Computed values

We ran hybrid DFT (HSE06) on the Mo<sub>In</sub>–Ga<sub>In</sub> complex in bixbyite In<sub>2</sub>O<sub>3</sub> (space group Ia-3) (charge +2, spin 1/2, on the In site with 6 O at a mean 2.19 Å and the In site with 6 O at a mean 2.19 Å, about C1 symmetry, nucleus: In with 6 O at 2.11 to 2.30 Å, 3.37 Å from the atom with the most spin) (remark: the isotropic part lacks core polarization) and found that its principal ¹¹⁵In hyperfine value (smallest in size) is 194 MHz, its principal ¹¹⁵In hyperfine value (middle in size) is 194 MHz and its principal ¹¹⁵In hyperfine value (largest in size) is 208 MHz.